Computed values

Q: What does r2SCAN give for Hf3P4 in I-43d?
A: The mass per unit volume is 9.13 g/cm^3, the energy relative to competing phases is 156 meV/atom, the atomisation energy per atom is 5.76 eV/atom and the electronic DOS g(E$_F$) is 0.10 per eV per atom.

Task: estimate the r²SCAN+DMFT at 600 K with a fixed double counting result for Ti$_3$Ta$_2$C$_4$ in C2/m, no. 12.
Answer: magnetic-ion contribution to the states at the poorer edge of the DMFT gap (0 if there is no gap or a wide band sets it) 0.00 %

Q: What does r²SCAN+U give for AgV$_2$O$_5$ in P2$_1$/c, no. 14?
A: The V/N is 12.4 Å³/atom.

Q: What does r²SCAN+rVV10 give for YRhGaSb$_3$ in P4/nmm, no. 129 (remark: the magnetic order is undecided)?
A: The highest magnetic moment on any atom is 0.48 μB, the saturation magnetization is 0.00 T, the Fermi-level spin polarization magnitude is 0.00 % and the energy advantage of parallel spin alignment over the best alternative arrangement is 0.0 meV per magnetic atom.

Task: estimate the r2SCAN result for Sc$_3$O$_4$ in P$\bar{3}$, no. 147.
Answer: V/N 12.3 Å³/atom

Task: estimate the HSE06 result for Cs$_2$Te in I$\bar{4}$2d, no. 122.
Answer: calculated minimum vertical gap between the valence and conduction bands 2.19 eV and calculated SOC-corrected band gap 1.98 eV
When Cs2Te (Pnma) is measured, the band gap is 3.3 eV.

Task: estimate the r2SCAN result for the (105) facet of YCoSi$_2$ in Immm, no. 71 (no spin).
Answer: surface energy γ 1.43 J/m²

Q: What does r²SCAN+rVV10 give for BiSc$_3$Te$_6$ in P4/mmm, no. 123?
A: The V/N is 29.4 Å³/atom.

Q: What does r²SCAN+rVV10 give for SnNbO$_3$ in Ima2, no. 46?
A: The heat of formation is -2.25 eV/atom.

Task: estimate the r²SCAN+rVV10 result for LaYNi2Te5 in Cmcm.
Answer: heat of formation -0.86 eV/atom

Task: estimate the r²SCAN+rVV10 result for the (100) surface of MgCN2 in C2/m.
Answer: surface energy γ 2.31 J/m²

Q: What does r²SCAN+U give for MnGeO$_4$ in I4$_1$md, no. 109?
A: The heat of formation is -1.88 eV/atom.

Q: What does r2SCAN give for Nb$_6$BeSn in Pm$\bar{3}$, no. 200?
A: The mass per unit volume is 8.16 g/cm^3, the energy relative to competing phases is 136 meV/atom, the atomisation energy per atom is 5.73 eV/atom and the electronic DOS g(E$_F$) is 1.28 per eV per atom.

Task: estimate the r²SCAN+rVV10 result for AgCu$_3$S$_8$ in R$\bar{3}$, no. 148.
Answer: magnetization M 0.00 μ_B/atom

Q: What does PBEsol give for the (01$\bar{1}$5) facet of La$_2$Ru$_3$Ge in R$\bar{3}$m, no. 166?
A: The surface energy γ is 1.49 J/m².

Task: estimate the PBEsol result for NaSr$_4$LaTi$_4$V$_2$N$_{12}$ in P4mm, no. 99.
Answer: magnetization M 0.00 μ_B/atom